{"compound": "Mg₂Al₇", "space_group": "P3̄1m", "method": "DFT (r2SCAN)", "total magnetic moment per atom [Bohr magnetons per atom]": 0.00}